Y4IrIn in F-43m, In and Ir on each other's sites, charge: 0 by r2SCAN => swap energy ΔE_swap for two nearby atoms 1.41 eV